First-principles data

HSE06 on r2SCAN geometries predicts that a Zn atom (bonded to 4 O at 1.94 to 2.04 Å) in amorphous 1:3:6 indium-gallium-zinc oxide (melt-quench model no. 5, without defects) (remark: such values missed their lab check; a learned potential made the glass; the sign means little, as η is near 1) has a nuclear quadrupole coupling constant C_Q of ⁶⁷Zn of -18.7 MHz.

LDA on r2SCAN+rVV10 geometries gives the short-circuited TiN(111)/Pca2_1-ZrO2(001)/TiN(111) heterostructure with each electrode terminated by its Ti plane (8 cation planes thick, rock-salt TiN strained to fit the film, abrupt single-domain model, polarization counted from cubic fluorite, with 1 O added for each outermost cation at its top interface, polarized toward the top interface) (remark: not checked against measurements; a band edge is near the Fermi level in r2SCAN+rVV10, so carriers may spill into the film in the reference capacitor; electrons in the film probably pin an interface's barrier in the reference capacitor) a ΔΦ_Bn (top interface, vs. stoichiometric interface) of 0.74 eV.

r2SCAN on HSE06 geometries gives Mg on Zr's site next to Ti on Zr's site in monoclinic ZrO2 [P21/c] (charge -1, spin 1/2, about C1 symmetry, nucleus: Mg with 6 O at 2.10 to 2.27 Å, part of the defect, 2.17 Å from the atom with the most spin) (remark: this charge is never the stable one) a magnesium-25 quadrupole coupling constant eQV_zz/h of -5.92 MHz and a Voronoi spin population of the atom of -0.004 electrons.

hybrid DFT (HSE06) predicts that Li on Ga's site next to a vacancy of O in β-Ga2O3 [C2/m] (charge +1, spin 1/2, on the Ga site with 4 O at a mean 1.84 Å and the O site with 3 Ga at a mean 1.91 Å, about C1 symmetry, nucleus: O with 3 Ga at 1.86 to 1.90 Å, 2.9 Å from the atom with the most spin) has a smallest-magnitude principal value of the ¹⁷O hyperfine tensor of 0.97 MHz, an oxygen-17 hyperfine interaction tensor eigenvalue with the middle absolute value of 1.00 MHz, a ¹⁷O A-tensor eigenvalue of largest magnitude of -14.1 MHz and a core spin-polarisation contribution to A_iso(¹⁷O) of 4.06 MHz.

harmonic transition-state theory on rev-vdW-DF2 predicts that the reaction Ti(NH3)CpCl* → TiCpCl* + NH3* on N/Ti-terminated TiN(100) (remark: this method missed its lab check on barriers) has a log10 of the rate constant of the forward reaction in s⁻¹ at 200 °C of 12.0, a log10 of the rate constant of the forward reaction in s⁻¹ at 300 °C of 12.2, a log10 of the rate constant of the forward reaction in s⁻¹ at 400 °C of 12.3 and a 300 °C reverse rate constant per site at unit coverages, log10(k/s⁻¹) of 9.4.

r2SCAN+rVV10 gives SrZrO3 perovskite (2 N_O + 1 O vacancy per 8 f.u.) (most stable of the configurations tested, unstressed, P1 space group) (remark: not checked against measurements) an effective coordination number of Zr of 5.7, a maximum zirconium offset with respect to its site in the ideal structure of 0.16 angstrom, a maximum oxygen offset with respect to its site in the ideal structure of 0.58 angstrom and a maximum nitrogen offset with respect to its site in the ideal structure of 0.47 angstrom.

PBEsol ΔSCF on r2SCAN+rVV10 geometries gives a C atom (bonded to 2 O, and to Al of the surface) of intact adsorbed CO2 on Al(111) (clean surface) (θ = 0.91 nm⁻²) (remark: not checked against measurements; at best metastable, as a reacted form is lower) a shift in C 1s core ionisation energy (binding energy plus adsorbate-free surface work function) relative to carbon attached to 2 O in CO2 gas of -7.27 eV.

r2SCAN+rVV10 predicts that the (11-20) face of 4H-SiC, initially bare, after uptake of 7.5 O per square nanometre (1.07 nm² slab cell) (remark: a rebuilt layer, which a real surface needn't reach; from a provisional projection) has a mean O-Si ICOHP for added O bonded to 2 Si of -8.45 eV and a mean ICOBI per O–Si bond, added O with 2 Si neighbours of 0.75.

r2SCAN+rVV10 on r2SCAN geometries predicts that one impact of a neutral 50 eV Ar atom on Si(100)-(2×1), with one F on each dimer atom (incident along the normal, on a line that passes 1.28 Å from F 1.5 Å above the top and 1.26 Å from Si at the top, slab at 0 K) (remark: not checked against measurements; not converged with the k-mesh; one trajectory, not a mean) has a permanent energy change of the relaxed substrate and any sputtered or scattered species at rest, referenced to the unbombarded substrate and free projectile of 10.13 eV.

HSE06 on r2SCAN geometries predicts that an O atom (bonded to 4 In at 2.07 to 2.32 Å) in amorphous indium-gallium oxide (2:1 In:Ga) (melt-quench model no. 4, without defects) (remark: such values missed their lab check; a learned potential made the glass) has an electric quadrupole coupling constant C_Q of the O-17 nucleus of -2.67 MHz.

ωB97M-V/SMD//B3LYP-D4 predicts that the oxidation of the Ge–Si bond in the SiGe cluster model Ge(OH)F2-SiH3 by HO2⁻ in water (1 M etchant, +3 explicit H2O, multi-step oxidation) (remark: this method missed its lab check; ωB97M-V's barriers for Ge and SiGe are far above those from measured etch rates) has a gas-phase electronic contribution to the activation free energy at 25 °C of 127.9 kJ mol⁻¹, a continuum solvation contribution to the Gibbs energy of activation at 25 °C of -34.1 kJ mol⁻¹, a ΔZPE term of the free-energy barrier ΔG‡ at 25 °C of -8.8 kJ mol⁻¹, a thermal enthalpy contribution to ΔG‡ at 25 °C of 1.3 kJ mol⁻¹ and a −TΔS contribution to ΔG‡ at 25 °C of -1.8 kJ mol⁻¹.

RPBE//rev-vdW-DF2 predicts that the reaction Al(N(CH3)2)(hfac)* → Al(hfac)* + N(CH3)2* on Al/Cu-terminated η2-CuAl(001) (axes b < c < a) (hfac: hexafluoroacetylacetonate) (remark: the saddle has no imaginary mode on a rigid slab) has a barrier height from the adsorbed reactant to the transition state of 1.10 eV.

DD-PBE0 on HSE06 geometries gives a pair made of substitutional As on the N site and substitutional As on the N site (As_N–As_N) in wurtzite GaN [P6_3mc] (charge +1, spin 1/2, about Cs symmetry, nucleus: Ga with 2 N at 1.87 Å and 2 As at 2.29 Å, 2.29 Å from the atom with the most spin) (remark: the isotropic part lacks core polarization) an isotropic hf interaction constant a of ⁶⁹Ga of -44.1 MHz and a b(⁶⁹Ga) (axial hf term, A∥ = a + 2b) of 28.1 MHz.

LAK on r2SCAN geometries predicts that GaAs (F-43m) with Sb on 3.12% of the As sites (6.9×10²⁰ cm⁻³) (periodic array of neutral dopants, at the undoped r2SCAN lattice, no spin-orbit coupling) (remark: the same calculation in HSE06 missed its lab check) has a computed dopant-induced band-gap change ΔE_g between host-derived band edges of -0.026 eV.

HISS gives substitutional C on the La site (C_La) in A-type La2O3 (μ_tot(q = -1) = 0 μB, μ_tot(q = -2) = 1 μB, q = -1 in a metastable atomic configuration) (remark: it has rearranged away from the named sites; one charge is never the lowest (negative U); the same atoms are lower as another defect; from an extrapolated curve; such barriers missed their lab check, and real ones can be far lower) a classical thermal barrier for electron capture from the 1D configuration-coordinate model, starting charge state -1 of 0.04 eV and a Marcus electron-capture barrier, q = -1 of 0.05 eV.

TASK predicts that a near-interface N vacancy complexed with 2 H atoms for SiO2 on the polar faces of GaN (1.3 Å inside GaN from interface 1, SiO2/GaN on the (0001) Ga face) (remark: one site in one model; the passivant doesn't stay bonded at the defect; the defect moves or rebonds away from this site; includes a wider rearrangement of the stack; its depth differs with its charge; the same calculation in HSE06 missed its lab check) has a (+5/+1) charge transition level above the VBM of GaN of 0.86 eV.

DFT (PBEsol) predicts that the strontium fluoride SrF2 [Fm-3m] (cubic fluorite, shear plane (001), shear direction [100], all other σ_ij = 0) (remark: the same calculation in r2SCAN missed its lab check; in r2SCAN an instability sets in before the peak) has a τ_ideal (true shear stress, first peak) of 9.52 GPa.

transition-state theory on r2SCAN+rVV10 gives the etch step (*Ge)2(*GeH)GeCl + HCl(g) → (*Ge)2GeCl2 + *GeH2 (HCl breaking the Ge-Ge dimer bond) on germanium (100) surface in the 2×1 reconstruction with one hydrogen atom at each end of every dimer (A_cell = 1.28 nm²) (remark: this method missed its lab check on barriers) a log₁₀[r(1 Torr, 25 °C)/s⁻¹] for reaction from the gas phase (r per free site) of -16.9, a log₁₀[r(1 Torr, 250 °C)/s⁻¹] for reaction from the gas phase (r per free site) of -8.3, a log₁₀[r(1 Torr, 600 °C)/s⁻¹] for reaction from the gas phase (r per free site) of -3.6, a common logarithm of the rate coefficient in s⁻¹ for crossing the barrier from the adsorbed state at 25 °C of -11.7, a common logarithm of the rate coefficient in s⁻¹ for crossing the barrier from the adsorbed state at 250 °C of -1.4 and a common logarithm of the rate coefficient in s⁻¹ for crossing the barrier from the adsorbed state at 600 °C of 4.1.

DFT (r2SCAN) gives near-interface oxygen vacancy in a-Y2O3/a-SiO2 (1.3 Å into the amorphous Y2O3 from interface 1, site bonded to 4 Y, E_F at the VBM of amorphous Y2O3, vs. O2 molecules) (remark: one site in one model; not checked against measurements) a formation energy of the defect with charge q = +1 of 3.41 eV and a formation energy of the defect with charge q = 0 of 6.90 eV.

r2SCAN+rVV10 gives the etch step (*Ge)(*Si)(*SiF)GeF + F2(g) → (*Si)(*SiF)GeF2 + *GeF (F2 breaking the Ge-Ge back bond) on F/Si0.5Ge0.5(100)-(2×1) at a coverage of one F on each dimer atom (Ge bound before reaction to one F (1.75 Å), two Si (2.40 and 2.47 Å) and another Ge (2.43 Å), of which the 2.43 Å bond breaks, 1.22 nm² in-plane cell) (remark: its k-points omit Γ, so the gap may be too wide; one random arrangement of the alloy) a slab HOMO energy vs. vacuum before the reaction step of -7.05 eV, a pre-reaction lowest unoccupied energy level of the slab with respect to vacuum of -5.64 eV, a highest occupied eigenvalue of the reacted slab, referenced to the vacuum level, with no gas-phase products present of -7.29 eV and an E_LUMO − E_vac of the slab (after the step, any gaseous product desorbed) of -5.70 eV.

r2SCAN on r2SCAN+rVV10 geometries predicts that one NH3 molecule in amorphous GeS2 network (at the bottleneck in one periodic cell, closest contact 2.23 Å between N of the gas and Ge of the glass, opening centred 2.23 Å from the nearest atom of the undisturbed structure) (remark: not checked against measurements; a learned potential made the glass; a lower path may be missing) has an E_a for permeation (highest transition state on the easiest route through the glass vs. the free gas) of 0.17 eV and an energy barrier for diffusion along the easiest path through the glass (highest point minus lowest-energy site) of 1.07 eV.

optB86b-vdW on r2SCAN geometries predicts that Sc diffusing by the vacancy mechanism in titanium aluminum carbide Ti2AlC [P6_3/mmc] (substitutional on the Al site, paired with V_Al) (remark: the same calculation in r2SCAN missed its lab check; a structure wasn't relaxed in its final electronic state; diffusion in real samples may be far faster) has an E_a for diffusion, equilibrium c_v, vs. bulk Al of 3.95 eV.

PBEsol ΔSCF on r2SCAN+rVV10 geometries predicts that a surface In atom (bonded to 5 O, and to F of the adsorbate; 1.0 Å below the adsorbate-free surface's top heavy atom; one of 4 alike) beside reacted NF3 (split into NO (with O from the slab, on O) and 3 × F (on In)) on uncovered (111) face of In2O3 in its bixbyite form (θ = 0.56 nm⁻²) (remark: its lab check passed, but had no case like this; its calibration, in a metal, may not carry over; other products may be lower) has an E_B(In 3d5/2) (adsorbate-free surface E_vac = 0, calibrated to one experimental line) of 449.62 eV.

DFT (r2SCAN) predicts that InAlP2 (space group P-4m2) in which C replaces 6.25% of the In atoms (6.8×10²⁰ cm⁻³) (ordered alloy, periodic array of neutral dopants, at the undoped r2SCAN lattice, site symmetry m) (remark: not checked against measurements; another form is close in energy, and other methods may prefer it) has an average distance from C to its nearest neighbors of 2.167 angstrom, a minimum nearest-neighbour distance of C of 1.877 angstrom, a longest first-neighbour distance around the carbon atom of 3.024 angstrom, a magnitude of the C off-centring from the lattice site of 0.66 angstrom, a total spin moment per impurity of 1 Bohr magnetons and a ⟨d_NN⟩ of the replaced atom in the pure host of 2.538 angstrom.

DFT (r2SCAN) predicts that an isolated [001] wire in vacuum, 0.45 nm in diameter, of platinum silicide Pt2Si [I4/mmm] (6 atoms per unit cell, composition Pt4Si2) (remark: this method missed its lab check on elements' work functions; partly reconstructed from the ideal cut; counted from a Fermi level inside its gap) has a Φ of 4.52 eV.

HSE06 on r2SCAN geometries gives an O atom (bonded to 2 In and 1 Ga; 2.60 Å from the defect) at an O vacancy (charge +2; the missing O was bonded to 2 In and 1 Ga; nearest metals Ga at 2.0 Å, In at 2.1 Å, In at 2.5 Å, In at 3.0 Å and In at 3.2 Å) in amorphous indium-gallium oxide (1:2 In:Ga) (remark: such values missed their lab check; a learned potential made the glass) an electric quadrupole coupling constant C_Q of the O-17 nucleus of 4.70 MHz.

r2SCAN ΔSCF on r2SCAN+rVV10 geometries gives a C atom (bonded to 2 H, C and Si) of intact adsorbed (3-aminopropyl)triethoxysilane on amorphous Al2O3 with 7.2 OH per nm² (coverage 0.45 per nm²) (remark: its lab check passed, but had no case like this; one small patch, and a learned potential made the glass; the surface is metastable, as it has a lower form) an E_B(C 1s) (adsorbate-free surface E_vac = 0, calibrated to one experimental line) of 289.52 eV.

DFT (r2SCAN) predicts that interstitial N in InAl3P4 [P-43m] (an ordered alloy) has a nitrogen Bader net charge at a total defect charge of +2 of -2.10 e, a nitrogen Bader net charge at a total defect charge of +1 of -2.17 e, a nitrogen Bader net charge at a total defect charge of 0 of -2.26 e and a nitrogen Bader net charge at a total defect charge of -1 of -2.22 e.

rev-vdW-DF2 predicts that interstitial Ru inside the layer in free-standing monolayer 2H-MoS2 (remark: the same atoms are lower as another defect; not checked against measurements) has a binding energy of the free neutral atom to the sheet (positive if bound) of 2.16 eV.

TASK gives the S_N defect near the Al2O3-on-GaN(0001) interface (4.1 Å inside GaN from interface 1, Al2O3/GaN on the (0001) Ga face) (remark: one site in one model; shallow levels aren't counted) a thermodynamically stable charge state for all Fermi levels in the GaN gap of 1 e.

PBEsol ΔSCF on r2SCAN+rVV10 geometries gives a Cl atom (in Cl4W; bonded to W, and to Hf of the surface; Cl-W 2.64 Å, Cl-surface Hf 2.59 Å) of the adsorbed product of the step O-H* + WCl5 → O-WCl4* + HCl on hydroxylated m-HfO2(-111) with terminal and bridging OH coverages of 2.3 and 2.3 nm⁻² (θ = 0.76 nm⁻²) (remark: its lab check passed, but had no case like this; the product may have lower forms) an E_B(Cl 2p3/2) (adsorbate-free surface E_vac = 0, calibrated to one experimental line) of 203.69 eV.

optB88-vdW//rev-vdW-DF2 predicts that MoOF4* → MoF4* + O* on Mo(110) already carrying 23.2 × 10¹⁴ B adatoms/cm² (slab cell with a surface area of 1.12 nm²) (remark: the same calculation in rev-vdW-DF2 missed its lab check on clean surfaces' barriers; DFT didn't follow the whole path) has a saddle-point energy with respect to the gaseous reactant of -0.40 eV and a change in apparent activation energy relative to the clean surface, both measured from the gas phase of 3.18 eV.